Relaxed structures from a DFT study of the As vacancy at the As core of the Frank partial of vacancy type in GaAs (F-43m)

They can include metastable forms and reference structures, such as a clean host or a free molecule. Learned potentials proposed many of the starting structures, and made any amorphous part.

The defect in the dipole's cell (As307Ga308, charge +1), relaxed in r2SCAN:
615
Lattice="21.3215 -21.2769 -1.8854 20.0624 21.2769 1.9412 0 0 16.0337" pbc="T T T"
Ga 10.257 -3.691 -0.056
Ga 26.346 -11.069 0.032
As 26.321 -8.605 0.039
Ga 28.57 -7.638 0.014
Ga 7.857 -6.674 0.041
As 28.528 -5.225 0.028
Ga 24.016 -4.552 0.045
As 7.891 -4.209 0.027
Ga 30.557 -3.876 0.045
Ga 3.347 -2.986 0.03
As 24.093 -2.116 0.037
Ga 29.534 -1.7 0.036
Ga 26.357 -1.233 0.025
Ga 12.636 -0.786 0.041
As 3.484 -0.506 0.041
As 19.114 -18.333 0.092
Ga 21.503 -17.575 0.094
As 21.618 -15.113 0.072
Ga 23.988 -14.345 0.062
Ga 16.956 -14.097 0.078
As 24.012 -11.882 0.053
As 17.014 -11.632 0.07
Ga 19.363 -10.947 0.067
Ga 12.436 -10.416 0.077
As 19.389 -8.495 0.06
As 12.449 -7.961 0.084
Ga 21.714 -7.757 0.056
Ga 14.815 -7.391 0.055
As 33.082 -7.445 0.062
Ga 35.278 -6.232 0.079
As 21.712 -5.31 0.05
As 14.839 -4.953 0.051
Ga 17.187 -4.33 0.055
As 35.284 -3.711 0.066
Ga 37.644 -2.833 0.065
As 17.233 -1.906 0.067
Ga 19.551 -1.17 0.056
As 37.711 -0.339 0.053
As 12.671 1.554 0.744
As 11.258 4.884 1.857
As 9.743 9.717 1.882
As 27.54 -11.816 2.038
Ga 29.796 -10.714 1.952
As 29.811 -8.219 2.008
Ga 25.177 -7.784 2.045
As 25.162 -5.33 2.045
Ga 27.422 -4.401 2.03
As 4.49 -3.864 2.035
Ga 6.874 -3.22 2.046
As 27.72 -1.966 2.033
Ga 22.988 -1.256 2.046
Ga 16.065 -1.064 2.045
As 7.135 -0.723 2.05
As 34.065 -0.29 2.046
Ga 4.792 0.279 2.017
Ga 31.867 0.997 2.032
As 22.972 1.174 2.039
As 16.212 1.337 2.043
Ga 25.285 1.943 2.033
Ga 18.492 2.11 2.034
As 4.96 2.775 1.998
Ga 7.365 3.506 2.017
As 32.154 3.478 2.023
Ga 34.541 4.036 2.025
As 25.286 4.351 2.021
As 18.472 4.541 2.011
Ga 27.635 4.918 2.019
Ga 13.725 5.293 1.986
Ga 20.78 5.304 2.012
As 7.464 6.063 1.99
As 34.66 6.52 2.014
As 27.722 7.35 2.006
As 20.829 7.742 1.996
Ga 30.103 7.853 2.009
Ga 23.151 8.47 1.999
Ga 16.288 8.617 2.003
As 30.129 10.309 1.999
As 23.184 10.912 1.988
As 16.313 11.063 1.983
Ga 11.705 11.325 1.983
Ga 25.526 11.583 1.991
Ga 18.625 11.877 1.985
As 25.555 14.028 1.978
As 18.642 14.334 1.969
Ga 20.981 15.1 1.974
As 21.041 17.558 1.962
As 22.688 -18.406 2.101
Ga 17.944 -17.481 2.095
As 25.159 -15.158 2.07
As 18.08 -15.004 2.08
Ga 20.446 -14.273 2.076
Ga 27.515 -14.316 2.063
As 20.504 -11.81 2.068
As 13.557 -11.34 2.071
Ga 22.847 -11.051 2.06
Ga 15.91 -10.716 2.074
As 22.861 -8.592 2.057
As 15.929 -8.263 2.07
As 8.959 -7.586 2.053
Ga 18.278 -7.622 2.066
Ga 11.309 -6.985 2.058
Ga 31.898 -6.763 2.053
As 18.294 -5.181 2.062
As 11.317 -4.499 2.055
Ga 20.612 -4.456 2.057
As 31.893 -4.252 2.05
Ga 13.722 -4.125 2.064
Ga 34.056 -2.91 2.059
As 20.677 -2.016 2.052
As 13.686 -1.719 2.067
Ga 38.953 0.466 2.054
As 13.99 7.702 2.054
Ga 9.762 7.073 2.291
As 12.607 1.652 3.245
Ga 14.953 2.18 3.932
As 19.969 20.883 3.948
Ga 26.326 -11.054 4.05
As 12.454 -7.945 4.04
Ga 28.561 -7.622 4.021
As 28.523 -5.213 4.031
Ga 30.555 -3.872 4.05
Ga 3.349 -2.968 4.031
As 17.223 -1.888 4.039
Ga 29.532 -1.698 4.017
Ga 19.543 -1.16 4.039
As 3.492 -0.484 4.004
Ga 1.159 0.399 3.996
As 30.528 0.498 4.042
Ga 35.36 0.53 4.041
As 26.387 1.138 4.048
Ga 21.835 2.017 4.037
As 8.546 2.649 4.029
As 35.622 3.058 4.034
Ga 10.935 3.547 3.958
Ga 3.759 3.645 3.99
As 28.726 4.112 4.043
As 21.881 4.452 4.02
Ga 31.117 4.476 4.039
As 15.014 4.579 3.952
Ga 24.197 5.184 4.037
Ga 17.318 5.37 3.989
As 31.214 6.932 4.019
Ga 33.581 7.477 4.022
As 24.264 7.613 4.003
As 17.417 7.802 4.001
Ga 26.607 8.263 3.989
Ga 19.725 8.592 3.999
As 26.643 10.696 3.989
As 12.917 10.797 4.003
As 19.754 11.039 3.991
Ga 29.019 11.232 4
Ga 15.151 11.829 3.995
Ga 22.081 11.789 3.991
As 22.118 14.244 3.98
As 15.16 14.295 3.971
Ga 24.47 14.945 3.986
Ga 17.478 15.154 3.971
As 17.508 17.618 3.958
Ga 19.876 18.407 3.961
As 19.114 -18.334 4.103
Ga 21.502 -17.577 4.106
As 21.602 -15.115 4.086
Ga 23.962 -14.344 4.077
Ga 16.96 -14.102 4.085
As 24.002 -11.881 4.066
As 17.02 -11.636 4.076
Ga 19.371 -10.949 4.076
Ga 12.443 -10.401 4.059
As 26.316 -8.595 4.053
As 19.396 -8.497 4.07
Ga 21.724 -7.762 4.066
Ga 14.817 -7.371 4.08
As 33.066 -7.4 4.08
Ga 7.864 -6.659 4.061
Ga 35.275 -6.223 4.081
As 21.72 -5.314 4.061
As 14.834 -4.928 4.086
Ga 24.027 -4.56 4.055
Ga 17.184 -4.314 4.061
As 7.902 -4.187 4.066
As 35.28 -3.705 4.065
Ga 37.64 -2.832 4.072
As 24.098 -2.123 4.054
Ga 26.364 -1.245 4.053
Ga 12.643 -0.678 4.058
As 37.71 -0.338 4.057
Ga 8.252 0.13 4.133
As 19.526 1.274 4.066
Ga 12.794 8.386 4.085
Ga 10.264 -3.646 4.155
As 10.979 6.815 4.309
As 10.334 -1.214 4.788
Ga 28.603 1.822 4.8
As 4.471 -3.855 6.039
Ga 16.17 -0.997 6.047
Ga 4.665 0.345 6.023
Ga 31.926 0.877 6.043
As 22.921 1.165 6.04
Ga 25.206 1.904 6.037
Ga 18.335 2.133 6.04
As 4.957 2.831 5.996
As 32.152 3.415 6.031
Ga 7.371 3.65 6.005
Ga 34.528 4.026 6.037
As 25.318 4.334 6.026
As 18.441 4.558 6.011
Ga 13.848 5.13 6.016
Ga 27.654 5.054 6.024
Ga 20.761 5.296 6.015
As 7.384 6.212 5.962
As 34.662 6.513 6.028
As 27.707 7.45 6.013
Ga 9.501 7.634 5.96
As 14.044 7.575 5.999
As 20.845 7.737 5.999
Ga 30.107 7.873 6.017
Ga 23.163 8.475 6.004
Ga 16.279 8.555 6.022
As 9.532 10.083 5.957
As 30.138 10.325 6.007
As 23.193 10.916 5.996
As 16.304 11.012 5.989
Ga 11.673 11.399 5.986
Ga 25.539 11.572 6
Ga 18.609 11.863 5.992
As 25.567 14.025 5.992
As 18.635 14.322 5.976
Ga 20.977 15.1 5.979
As 21.042 17.561 5.967
As 22.692 -18.404 6.115
Ga 17.944 -17.48 6.105
As 25.134 -15.149 6.096
As 18.081 -15.002 6.094
Ga 20.447 -14.272 6.095
Ga 27.475 -14.301 6.07
As 20.51 -11.809 6.084
As 27.497 -11.792 6.08
As 13.549 -11.319 6.076
Ga 22.855 -11.051 6.081
Ga 15.911 -10.728 6.079
Ga 29.668 -10.546 6.067
As 22.868 -8.592 6.073
As 15.933 -8.28 6.071
As 29.766 -8.099 6.072
Ga 25.185 -7.785 6.07
As 8.981 -7.589 6.059
Ga 18.278 -7.621 6.071
Ga 11.362 -7.096 6.067
Ga 31.89 -6.719 6.079
As 25.169 -5.332 6.063
As 18.289 -5.18 6.065
As 11.404 -4.662 6.064
Ga 20.607 -4.458 6.062
Ga 27.436 -4.42 6.059
As 31.882 -4.217 6.071
Ga 13.725 -3.968 6.067
Ga 6.834 -3.169 6.053
Ga 34.07 -2.918 6.07
As 20.645 -2.02 6.055
As 27.745 -1.98 6.052
As 13.815 -1.501 6.072
Ga 22.963 -1.265 6.052
As 6.92 -0.632 6.061
As 34.126 -0.315 6.055
Ga 38.96 0.464 6.062
As 15.986 1.409 6.054
As 12.037 3.49 6.171
As 10.367 -1.185 7.319
Ga 28.601 1.826 7.273
Ga 8.325 0.214 7.936
As 10.681 6.944 7.903
As 14.834 -4.93 8.046
As 7.914 -4.182 8.033
Ga 10.271 -3.62 7.965
Ga 3.354 -2.958 8.042
Ga 26.364 -1.241 8.043
As 3.496 -0.472 8.049
Ga 1.16 0.401 8.033
As 30.524 0.504 8.042
As 26.387 1.143 8.031
As 19.526 1.277 8.019
Ga 21.834 2.02 8.039
As 8.585 2.832 8.01
As 35.623 3.056 8.042
Ga 3.765 3.653 8
As 28.725 4.121 8.011
Ga 10.698 4.418 7.997
As 15.091 4.539 8.047
As 21.875 4.455 8.024
Ga 31.118 4.477 8.019
Ga 24.193 5.185 8.009
Ga 17.368 5.364 8.048
As 31.215 6.934 8.019
Ga 33.578 7.492 8.025
As 24.26 7.615 8.015
As 17.469 7.794 8.005
Ga 12.828 8.247 7.966
Ga 26.605 8.261 8.035
Ga 19.758 8.595 8.005
As 12.887 10.705 7.962
As 26.644 10.694 8.014
As 19.763 11.041 7.992
Ga 29.018 11.232 8.01
Ga 15.12 11.792 7.976
Ga 22.087 11.795 7.997
As 22.119 14.249 7.985
As 15.146 14.273 7.969
Ga 24.468 14.952 7.988
Ga 17.469 15.145 7.974
As 17.506 17.614 7.963
Ga 19.878 18.409 7.968
As 19.992 20.886 7.957
As 19.113 -18.333 8.112
Ga 21.501 -17.574 8.114
As 21.608 -15.112 8.107
Ga 23.971 -14.34 8.112
Ga 16.961 -14.098 8.097
As 24.004 -11.878 8.101
As 17.021 -11.632 8.086
Ga 26.332 -11.058 8.109
Ga 19.37 -10.946 8.086
Ga 12.438 -10.41 8.09
As 26.316 -8.597 8.09
As 19.395 -8.494 8.076
As 12.452 -7.952 8.095
Ga 21.723 -7.759 8.076
Ga 28.554 -7.613 8.114
Ga 14.815 -7.373 8.061
As 33.071 -7.417 8.075
Ga 7.87 -6.654 8.053
Ga 35.275 -6.231 8.083
As 21.718 -5.31 8.066
As 28.518 -5.206 8.092
Ga 24.025 -4.556 8.067
Ga 17.182 -4.307 8.064
Ga 30.551 -3.866 8.086
As 35.281 -3.71 8.078
Ga 37.64 -2.835 8.079
As 24.096 -2.119 8.055
As 17.214 -1.88 8.071
Ga 29.529 -1.692 8.066
Ga 19.536 -1.157 8.065
Ga 12.677 -0.573 8.078
As 37.71 -0.34 8.069
Ga 35.36 0.529 8.067
Ga 14.916 2.141 8.184
As 12.553 1.768 8.854
Ga 9.414 7.613 9.806
Ga 11.687 11.373 9.942
As 4.503 -3.848 10.041
Ga 6.889 -3.189 10.034
As 7.165 -0.675 10.007
Ga 4.809 0.305 10.027
As 22.967 1.179 10.045
Ga 25.281 1.946 10.043
As 4.968 2.807 10.015
As 32.154 3.478 10.039
Ga 7.366 3.594 10
Ga 34.542 4.036 10.043
As 25.279 4.354 10.032
Ga 27.631 4.919 10.034
Ga 20.792 5.307 10.04
As 7.359 6.173 9.967
As 34.664 6.52 10.031
As 27.721 7.352 10.024
As 14.107 7.686 9.956
As 20.845 7.745 10.022
Ga 30.104 7.853 10.025
Ga 23.162 8.476 10.022
Ga 16.347 8.62 9.985
As 9.532 10.06 9.952
As 30.132 10.309 10.015
As 23.196 10.919 10.003
As 16.323 11.056 9.979
Ga 25.536 11.594 10.007
Ga 18.63 11.884 9.989
As 25.569 14.042 9.993
As 18.646 14.337 9.98
Ga 20.986 15.11 9.986
As 21.047 17.569 9.977
As 22.691 -18.407 10.12
Ga 17.943 -17.482 10.114
As 25.175 -15.163 10.121
As 18.08 -15.004 10.105
Ga 20.446 -14.274 10.11
Ga 27.535 -14.317 10.1
As 20.501 -11.81 10.096
As 27.559 -11.82 10.12
As 13.558 -11.34 10.083
Ga 22.841 -11.049 10.099
Ga 15.91 -10.713 10.084
As 22.859 -8.59 10.086
As 15.928 -8.259 10.074
As 29.814 -8.221 10.112
Ga 25.173 -7.78 10.092
As 8.964 -7.585 10.062
Ga 18.276 -7.616 10.076
Ga 11.312 -6.979 10.068
Ga 31.894 -6.762 10.088
As 25.159 -5.326 10.078
As 18.291 -5.174 10.067
As 11.322 -4.493 10.061
Ga 20.609 -4.451 10.067
Ga 27.417 -4.394 10.089
As 31.894 -4.251 10.08
Ga 13.725 -4.107 10.062
Ga 34.057 -2.91 10.076
As 20.671 -2.01 10.058
As 27.717 -1.96 10.074
As 13.686 -1.704 10.054
Ga 22.982 -1.251 10.058
Ga 16.063 -1.056 10.075
As 34.065 -0.29 10.062
Ga 38.951 0.466 10.069
Ga 31.867 0.997 10.051
As 16.224 1.343 10.064
Ga 18.5 2.11 10.055
As 18.489 4.541 10.052
Ga 13.993 5.287 10.066
Ga 29.827 -10.719 10.204
As 11.581 4.763 10.375
As 12.726 1.516 11.4
As 10.907 6.88 11.545
Ga 12.905 8.366 11.912
As 12.454 -7.952 12.048
Ga 3.349 -2.978 12.036
Ga 29.534 -1.701 12.044
As 3.488 -0.497 11.997
Ga 1.16 0.399 12.007
Ga 15.028 2.151 12.003
As 8.542 2.552 12.008
Ga 3.764 3.636 12.011
As 21.891 4.453 12.046
As 31.214 6.932 12.035
Ga 33.58 7.477 12.036
As 24.266 7.615 12.026
As 17.427 7.801 12.014
Ga 26.61 8.265 12.008
Ga 19.736 8.596 12.025
As 26.646 10.698 12.005
As 12.902 10.784 11.956
As 19.76 11.043 11.998
Ga 29.022 11.233 12.014
Ga 15.149 11.817 11.973
Ga 22.088 11.795 12.003
As 15.158 14.286 11.972
As 22.126 14.251 11.991
Ga 24.479 14.956 11.997
Ga 17.478 15.15 11.981
As 17.506 17.616 11.97
Ga 19.874 18.407 11.975
As 19.967 20.883 11.963
As 19.116 -18.335 12.121
Ga 21.505 -17.58 12.125
As 21.619 -15.118 12.115
Ga 23.988 -14.349 12.121
Ga 16.953 -14.101 12.102
As 24.005 -11.885 12.103
As 17.011 -11.634 12.091
Ga 26.334 -11.073 12.106
Ga 19.359 -10.946 12.094
Ga 12.443 -10.406 12.071
As 26.321 -8.607 12.092
As 19.385 -8.494 12.083
Ga 21.711 -7.755 12.084
Ga 28.571 -7.635 12.105
Ga 14.817 -7.38 12.087
As 33.084 -7.433 12.081
Ga 7.859 -6.671 12.066
Ga 35.28 -6.228 12.083
As 21.708 -5.308 12.075
As 28.526 -5.224 12.087
As 14.838 -4.941 12.082
Ga 24.012 -4.55 12.076
Ga 17.187 -4.323 12.076
As 7.895 -4.203 12.057
Ga 30.557 -3.877 12.085
As 35.284 -3.708 12.076
Ga 37.644 -2.831 12.085
As 24.088 -2.114 12.069
As 17.23 -1.899 12.056
Ga 19.548 -1.165 12.057
Ga 26.352 -1.232 12.072
Ga 12.662 -0.798 12.108
As 37.71 -0.338 12.073
Ga 8.235 0.052 12.131
As 30.529 0.496 12.059
Ga 35.358 0.528 12.059
As 26.383 1.149 12.062
As 19.545 1.268 12.08
Ga 21.849 2.018 12.054
Ga 10.993 3.132 12.098
As 35.621 3.057 12.052
As 28.726 4.112 12.057
As 15.083 4.55 12.089
Ga 31.117 4.476 12.055
Ga 24.205 5.186 12.056
Ga 17.378 5.366 12.061
Ga 10.261 -3.688 12.167
As 10.328 -1.27 12.807
Ga 28.602 1.821 12.815
Ga 9.846 6.264 13.637
Ga 11.647 11.347 13.947
Ga 29.901 -10.806 14.017
As 6.881 -0.728 14.04
Ga 4.635 0.277 14.036
As 4.936 2.749 14.013
Ga 7.357 3.432 14.017
As 32.151 3.414 14.048
As 25.325 4.338 14.045
Ga 27.66 5.053 14.041
As 7.421 5.959 13.975
As 34.657 6.513 14.044
As 27.709 7.449 14.031
As 13.97 7.63 13.974
As 20.838 7.737 14.029
Ga 30.107 7.873 14.033
Ga 23.159 8.474 14.028
Ga 16.283 8.591 14.01
As 9.82 9.657 13.957
As 30.137 10.325 14.023
As 23.187 10.914 14.012
As 16.306 11.043 13.99
Ga 25.534 11.567 14.015
Ga 18.621 11.87 13.996
As 25.56 14.019 14.005
As 18.639 14.328 13.988
Ga 20.98 15.099 13.991
As 21.042 17.559 13.979
As 22.701 -18.407 14.131
Ga 17.941 -17.481 14.121
As 25.227 -15.169 14.108
As 18.076 -15.002 14.109
Ga 20.441 -14.273 14.109
Ga 27.619 -14.337 14.135
As 20.498 -11.809 14.098
As 27.596 -11.841 14.078
As 13.544 -11.32 14.093
Ga 22.838 -11.047 14.095
Ga 15.905 -10.728 14.096
As 22.855 -8.587 14.086
As 15.927 -8.281 14.088
As 29.839 -8.285 14.076
Ga 25.169 -7.777 14.081
As 8.972 -7.596 14.074
Ga 18.272 -7.626 14.088
Ga 11.359 -7.127 14.082
Ga 31.897 -6.785 14.087
As 25.159 -5.323 14.077
As 18.286 -5.188 14.082
As 11.406 -4.702 14.075
Ga 20.602 -4.46 14.08
Ga 27.419 -4.393 14.075
As 31.899 -4.265 14.083
Ga 13.739 -4.044 14.087
As 4.449 -3.886 14.051
Ga 6.814 -3.239 14.055
Ga 34.072 -2.935 14.085
As 20.647 -2.023 14.073
As 27.734 -1.96 14.067
As 13.841 -1.595 14.097
Ga 22.961 -1.262 14.07
Ga 16.19 -1.042 14.082
As 34.125 -0.324 14.071
Ga 38.961 0.463 14.079
Ga 31.928 0.876 14.059
As 22.927 1.166 14.06
As 16.052 1.369 14.086
Ga 25.209 1.91 14.056
Ga 18.39 2.118 14.069
Ga 34.526 4.026 14.053
As 18.474 4.546 14.068
Ga 13.835 5.208 14.07
Ga 20.787 5.296 14.052
As 11.458 4.413 14.155
As 10.317 -1.272 15.33
Ga 28.603 1.823 15.289
Ga 8.209 0.028 15.969
As 26.387 1.148 16.05
As 8.497 2.516 16.045
Ga 3.781 3.631 16.021
As 28.727 4.118 16.029
Ga 31.119 4.477 16.036
Ga 24.207 5.184 16.033
As 31.213 6.933 16.036
Ga 33.575 7.492 16.042
As 24.261 7.612 16.034
As 17.402 7.801 16.029
Ga 13.325 8.639 16.022
Ga 19.718 8.589 16.024
As 26.639 10.69 16.031
As 12.964 10.96 15.969
As 19.744 11.035 16.01
Ga 29.012 11.227 16.026
Ga 22.073 11.781 16.014
Ga 15.227 11.912 16
As 22.104 14.233 16.002
As 15.183 14.355 15.986
Ga 24.453 14.927 16.003
Ga 17.505 15.182 15.992
As 17.522 17.639 15.98
Ga 19.892 18.418 15.984
As 19.998 20.891 15.972
Ga 1.161 0.398 16.052
As 30.526 0.499 16.057
Ga 35.359 0.526 16.082
As 19.546 1.263 16.053
Ga 21.85 2.015 16.065
As 35.621 3.054 16.057
As 21.894 4.449 16.052
As 15.011 4.566 16.08
Ga 17.328 5.368 16.055
Ga 26.606 8.259 16.052
Ga 15.001 2.167 16.159
Ga 10.9 3.203 16.191
